Calculated properties

- Rb2HgSiSe4 in I-42m: r²SCAN net moment 0.00 μB per atom